Calculated properties

[rev-vdW-DF2] surface reaction SiH₃_ads → SiH₂_ads + H_ads on single-crystal W(110): Si–H distance in the transition state, breaking bond = 2.19 Å, magnitude of the imaginary frequency at the transition state in the rigid-slab approximation = 431 1/cm, net adsorbate charge at the transition state from Bader analysis = -0.60 e
[PBEsol on r2SCAN geometries] additional rhenium atom in the amorphous Ta₃₆Si₁₄N₅₀ matrix, relaxed from the largest voids, site-averaged (remark: not checked against measurements; a learned potential made the glass; the glass settled further at some sites): dissolution energy relative to bulk Re = 0.69 eV
[LAK on r2SCAN geometries] Hf-substituted ZnO (P63mc, Zn-site dopant fraction 6.25%, dopant concentration 2.6×10²¹ cm⁻³), periodic dopants in charge state q = 0, undoped lattice parameters from r2SCAN, w/o SOC (remark: not checked against measurements): electron Fermi energy referenced to the conduction band edge = 2.303 eV
[r2SCAN+rVV10] clean copper (111) surface, reaction [C2H2N3]* + HfCp(NMe2)3 → NMe2* + [C2H2N3]Hf(C5H5)(NMe2)2* (HfCp(NMe2)3 = (cyclopentadienyl)tris(dimethylamido)hafnium) at a full inhibitor layer of 1,2,4-triazole (bound by triazole → C2H2N3* + ½ H2; 5.4 per nm²), in-plane cell area 1.48 nm² (remark: not checked against measurements; a structure isn't fully relaxed; from a constrained structure, not a true saddle): ΔE‡ relative to the separated reactants = 1.86 eV, activation energy Ea referenced to the adsorbed state = 3.18 eV
[transition-state theory on rev-vdW-DF2//r2SCAN+rVV10] amorphous Si₃N₄ (4.3 NH₂ and 4.3 NH per nm²) with WF₆ chemisorbed at a surface N-H site as N-WF₅* after loss of HF, H2 adsorbed, supercell area 1.16 nm², p_gas = 10 Pa (remark: not checked against measurements; one patch of a glass that a learned potential made; the precursor's own reaction is doubtful; the slab has a lower form): log10 of the equilibrium fractional coverage by the intact molecule at 250 °C, ignoring reactions = -7.8
[LDA] rutile TiO2 with 1 P for Ti and 1 N for O in 8 formula units, lowest arrangement found, stress-free, space group P1, the ideal rutile cell's axes a ≤ b (remark: not checked against measurements; undoped rutile TiO2 comes out much too soft; includes local shifts around the defects): average polar displacement of Ti along a = 0.008 Å, b component of the average Ti polar displacement = 0.020 Å, polar displacement parallel to c averaged over titanium sites = 0.025 Å
[rev-vdW-DF2//r2SCAN+rVV10] clean ruthenium (0001) surface, reaction Hf(NMe2)4 → C8H23HfN4* + H* (by C-H scission; Hf(NMe2)4 = tetrakis(dimethylamido)hafnium) at a full inhibitor layer of butylamine (bound by BuNH2 → C4H10N* + ½ H2; 2.5 per nm²), less one molecule per cell,, in-plane cell area 1.57 nm² (remark: not checked against measurements): ΔE‡ relative to the separated reactants = -0.94 eV, activation energy Ea referenced to the adsorbed state = 0.36 eV, ΔETS, inhibited minus uninhibited surface, each at its best site = 1.89 eV, energy change of reaction from isolated reactants to adsorbed products = -1.90 eV
[r2SCAN+rVV10] bare RuAl (110) substrate, O atom (bonded to H and O) of intact adsorbed H2O2, adsorption density 1.00 nm⁻² (remark: at best metastable, as a reacted form is lower): O–H bond length = 0.98 Å, bond length d(O-O) = 1.48 Å, height along the surface normal, measured from the adsorbate-free slab's topmost heavy atom = 3.1 Å
[RPBE//rev-vdW-DF2] SiBr₂Cl₂ on Si-terminated TaSi₂(10-12) (remark: the same calculation in rev-vdW-DF2 missed its lab check): Ead (negative = bound) = 0.25 eV, E_f (vs. HCl(g), SiH₄(g), HBr(g), H₂(g)) = -2.43 eV
[rev-vdW-DF2] CH₃OH(ads) → CH₂OH(ads) + H(ads) on Mo(110) at a Br precoverage of 6.2 nm⁻², slab cell with a surface area of 1.12 nm² (remark: this method missed its lab check on clean surfaces' barriers): activation energy from the adsorbed reactant = 1.02 eV, reverse activation energy relative to the separately adsorbed products = 1.02 eV, transition-state energy relative to that on the clean surface, both referenced to the gas phase = 0.35 eV
[optB86b-vdW on r2SCAN geometries] Nb₄N₃ (I4/mmm), aluminum diffusion by exchange with a vacancy, Nb-site species + V_Nb pair, chemical-potential range cut off by elemental precipitation or spontaneous vacancies, stability against other compounds not imposed (remark: the same calculation in r2SCAN missed its lab check; diffusion in real samples may be far faster): diffusion activation energy at the equilibrium vacancy concentration under Nb-rich conditions = 5.23 eV, diffusion activation energy at the equilibrium vacancy concentration under N-rich conditions = 3.22 eV
[GGA-PBEsol] ZnInGaO4 (R3m), Sn on Zn's site, ordered model, charge +2 (remark: its small supercell probably lowers the symmetry): on-site IFC of Sn (softest axis) = 24.9 eV/Å², on-site IFC of Sn (intermediate axis) = 26.6 eV/Å², largest eigenvalue of the on-site force-constant matrix of Sn = 26.6 eV/Å²
[r2SCAN ΔSCF on r2SCAN+rVV10 geometries] bare InP (110) substrate, surface In atom (bonded to 3 P, and to Cl of the adsorbate; 0.3 Å below the adsorbate-free surface's top heavy atom) beside the adsorbed product of the step MoO2Cl2 → MoO2Cl* + Cl*, adsorption density 0.68 nm⁻² (remark: its lab check passed, but had no case like this; the product may have lower forms): In 3d5/2 relative binding energy (substrate line set to zero) = 0.17 eV, initial-state term of ΔEB(In 3d5/2) relative to the substrate line = -0.11 eV, final-state relaxation term in BE(In 3d5/2) − BE(substrate In 3d5/2) = 0.28 eV
[LDA] layered Ruddlesden-Popper perovskite Sr₅Ti₄O₁₃, (001) film at +2% biaxial strain, space group Cmc21, the ideal Ruddlesden-Popper cell's axes a ≤ b (remark: not checked against measurements): average polar displacement of Ti along a = 0.079 Å, b component of the average Ti polar displacement = 0.079 Å, polar displacement parallel to c averaged over titanium sites = 0.000 Å
[r2SCAN+rVV10] SiH₄ on a clean Si(111) slab with a (2×2) adatom–rest-atom structure, molecular adsorption, coverage 0.65 nm⁻²: minimum nonbonded H(ads)···Si(surf) distance = 2.92 Å, largest Si-H bond length change upon adsorption = 0.007 Å
[PW6B95-D3(BJ)//ωB97X-D3(BJ)] gas-phase reaction Si(OCH3)3(CH2CH2CH3) + Si(O)(OSiH3)3 → Si(OCH3)3(CH2CHCH3) + Si(OH)(OSiH3)3, second reactant: a molecular model of a non-bridging oxygen, which is an Si-O radical; surface modeled: silica (remark: not checked against measurements): 298 K reaction enthalpy = -106.6 kJ mol⁻¹
[harmonic transition-state theory on RPBE//rev-vdW-DF2] dissociation of adsorbed SiH₂I₂ into SiH₂I* and I* on Si-terminated t-MoSi₂(112) (tetragonal): log10 of the reverse rate constant in s⁻¹ at 300 °C, per site at unit coverages = -1.2, log10 of the reaction probability per gas-surface collision at 300 °C = -7.9
[PBEsol on HSE06 geometries] α-quartz SiO2 (P3221), C on Si's site, charge +1, spin 1/2, about C1 symmetry, nucleus: C with 3 O at 1.27 to 1.28 Å, part of the defect, 2.48 Å from the atom with the most spin: isotropic HFCC for ¹³C = -0.09 MHz, anisotropic ¹³C HFC A_aniso (A∥ = A_iso + 2A_aniso) = 0.92 MHz, local spin population from Voronoi analysis = -0.001 electrons
[DD-r2SCAN] zinc-blende AlAs (F-43m), O on As's site, in its lowest form at each charge (remark: not checked against measurements): ΔV_rel (q = +1, EF = EV) = -19.7 Å^3, Ω_rel for q = +1 with EF at the conduction-band minimum = -22.6 Å^3, change in formation energy per unit tensile biaxial strain in the (001) plane for charge state +1 with the Fermi level at the valence band maximum = 100 meV/%, dE_f/dε for uniaxial stress ∥ [110] (ε > 0 in tension, q = +1, EF = E_VBM, min. over orientations) = 5 meV/%, max ∂E_form/∂ε for [110] uniaxial stress, tension positive, maximum taken over orientations, charge state q = +1, εF = VBM = 94 meV/%
[rev-vdW-DF2] step in which adsorbed Rh(CH₂CHCH₂)₃ and adsorbed H react to give adsorbed Rh(CH₂CHCH₂)₂ and adsorbed CH₃CHCH₂ on Rh(211) (remark: the saddle is only one stage's, and another may be higher; DFT didn't follow the whole path): Rh–C distance in the transition state, breaking bond = 2.25 Å, TS C···H distance (bond formation) = 1.50 Å, magnitude of the imaginary frequency at the transition state in the rigid-slab approximation = 947 1/cm, net adsorbate charge at the transition state from Bader analysis = -0.27 e, ZPE difference between transition state and initial state = 0.01 eV
[r²SCAN] amorphous InGaZnO_x (In/Ga/Zn molar ratio 2/2/1), O atom (bonded to 3 In and 1 Ga at 1.88 to 2.32 Å), defect-free, melt-quenched sample 4 (remark: such values missed their lab check; a learned potential made the glass; the sign means little, as η is near 1): oxygen-17 quadrupolar coupling C_Q = 3.36 MHz, asymmetry parameter η of the electric field gradient tensor = 0.94
[ωB97M-V//r2SCAN+rVV10] H-covered Si(001)-2×1, with one Ge atom just under the site, reaction SiH4(g) + H* → SiH3* + H2(g) (exchange with a surface group; the molecule's Si atom gives one of its own H atoms to the leaving group, and takes the surface's) at a surface Si atom, 2.36 nm² cell (remark: not checked against measurements): adsorption energy of the reactant before it reacts (negative values mean binding) = -0.27 eV, ΔE_rxn from the separated reactants to the separated products = -0.09 eV, ΔE_rxn from the separated reactants to the adsorbed products, prior to desorption = -0.13 eV, product desorption energy = 0.04 eV
[GGA-PBEsol] wurtzite GaN (P63mc), Al on Ga's site next to a vacancy of Ga, in the lowest form on its migration path (remark: a rival form or path lies close; not checked against measurements): lowest principal elastic dipole moment at charge -3 and EF = Ev (positive sign: defect expands the lattice) = 0.3 eV, elastic dipole tensor, middle principal component, q = -3, EF at VBM, positive if the defect expands the lattice = 0.5 eV, maximum principal elastic dipole, charge -3, EF − E_VBM = 0 (positive for expansion) = 6.8 eV
[r2SCAN-D4//PBE0-D3(BJ)] the gas-phase reaction Ga(dmamp)3 → Ga(dmamp)2 + dmamp, dmamp: 1-dimethylamino-2-methyl-2-propoxo (remark: not checked against measurements): bond dissociation enthalpy at 298 K = 344.5 kJ mol⁻¹
[LAK on r2SCAN geometries] amorphous InGaZnO_x (In/Ga/Zn molar ratio 1/2/1), O atom (bonded to 2 In and 1 Ga; 2.57 Å from the defect) at an O vacancy holding two H (charge 0; as two H on metals; the missing O was bonded to 1 In, 2 Ga and 1 Zn; nearest metals Ga at 1.8 Å, Ga at 2.1 Å, In at 2.1 Å, Zn at 2.6 Å and Zn at 3.6 Å) (remark: such values missed their lab check; a learned potential made the glass): oxygen-17 quadrupolar coupling C_Q = 4.73 MHz
[ωB97M-V/C-PCM//B3LYP-D4 with no outer waters] ligand substitution [Au(H₂O)₂]⁺ + C₅H₇O₂⁻ → [Au(C₅H₇O₂)(H₂O)] + H₂O in aqueous solution, ligand, in any protonation state: acetylacetonate (remark: the same calculation in ωB97M-V/SMD missed its lab check): log stability constant (log₁₀ K) at 25 °C = 23.5
[r2SCAN ΔSCF on r2SCAN+rVV10 geometries] bare cubic TaN(100), distorted, Si atom (bonded to 2 C and 2 N, and to N of the surface) of intact adsorbed SiMe2(NMe2)2, coverage 0.65 per nm² (remark: not checked against measurements; the thin slab distorts; the surface is metastable, as it has a lower form; partly dissociated, with a bond stretched by over 18%; the slab is probably too thin, so it may be 0.4 eV off): core-level Si 2p3/2 binding-energy shift (relative to Si bonded to 2 N and 2 C in gaseous SiMe2(NMe2)2, after adding the adsorbate-free surface's work function) = -0.83 eV, initial-state part of the Si 2p3/2 shift (relative to Si bonded to 2 N and 2 C in gaseous SiMe2(NMe2)2, after adding the adsorbate-free surface's work function) = 1.50 eV, final-state (screening) part of the Si 2p3/2 shift (relative to Si bonded to 2 N and 2 C in gaseous SiMe2(NMe2)2, after adding the adsorbate-free surface's work function) = -2.33 eV
[ωB97M-V//ωB97X-D3(BJ)] dissociative electron attachment to gas-phase CoI₂ yielding CoI⁻ + I (remark: not checked against measurements; a ground state's spin is unsure): thermochemical reaction threshold ΔE(0 K) = 1.30 eV
[r2SCAN+rVV10] Si₄O₅N₂ (amorphous), one NO molecule, at one cell's bottleneck, in a ring of 6 Si, 1 N and 5 O atoms, centred 1.97 Å from the nearest atom of the undisturbed glass, closest contact N to O 2.33 Å, at the transition state (remark: a learned potential made the glass; the search can miss sites where the gas takes an electron or reacts): maximum guest harmonic frequency in the frozen-host approximation = 1890 1/cm, 2nd highest harmonic frequency of the guest (host atoms fixed) = 370 1/cm, 3rd highest harmonic eigenfrequency of the guest with the glass immobilised = 300 1/cm, harmonic wavenumber ν̃ of the 4th highest guest mode in a rigid glass matrix = 270 1/cm, harmonic wavenumber ν̃ of the 5th highest guest mode in a rigid glass matrix = 190 1/cm
[PBEsol + Boltzmann transport with a constant mean free path] Ru₂CsAs₂ (I4/mmm), r²SCAN geometry (remark: the same calculation in r2SCAN missed its lab check; so anisotropic that a polycrystal's value can lie far from the mean): low-field Hall coefficient R0 for H ∥ a at T = 295 K = 3.63 ×10⁻¹⁰ m³/C, RH (ordinary, B → 0, B ∥ c, T = 295 K, negative if electron-like) = 4.59 ×10⁻¹⁰ m³/C, ordinary RH at 295 K (low-field limit, directional average, negative if electron-like) = 3.95 ×10⁻¹⁰ m³/C
[r2SCAN+rVV10//rev-vdW-DF2] reaction NbBr5(g) + 7 SiH4(g) → NbSi2(s) + 5 SiH3Br(g) + 13/2 H2(g) (remark: this method missed its lab check, putting depositions too far uphill): ZPE-uncorrected reaction energy (electronic energies only) = -2.01 eV, ΔG_rxn (200 °C, each gas at 1 bar) = -4.08 eV, ΔG_rxn (300 °C, each gas at 1 bar) = -4.48 eV, ΔG_rxn (400 °C, each gas at 1 bar) = -4.89 eV
[vdW-DF2] thiophene adsorbed on bare CoSi2(111), ending in a Si-Co-Si trilayer, molecular adsorption, coverage 0.91 nm⁻²: shortest S_ads–Co_surf bond distance = 2.38 Å